Computed values

When CaGa2Li2Sc [P-3m1, No. 164] (biaxially strained by +4.5% in the (0001) plane) is calculated with r²SCAN, the lattice constant a is 4.735 angstrom, the length of lattice vector c is 6.847 angstrom, the volumetric mass density is 2.977 g cm⁻³, the ⟨d_NN⟩ is 2.893 angstrom, the distance from lithium to the closest atom in its first coordination shell is 2.737 angstrom and the maximum distance from Li to its first-shell neighbors is 3.372 angstrom.
When AlCu [Pm-3m, No. 221] (biaxially strained by +2.4% in the (001) plane) is calculated with HISS (remark: doubtful), the E_strain is 0.703 meV per atom.
When Al2As3Ga2P [Fmm2, No. 42] (biaxially strained by -1.5% in the (001) plane) is calculated with r²SCAN+D4, the average volume per atom is 22 Å³/atom.
When Cu2Pb2Zr [I4/mmm, No. 139] (lattice fixed to that of ZrCu2Ge2) is calculated with HSE06 (remark: without LO-TO splitting), the top zone-centre optical mode is 297 cm-1.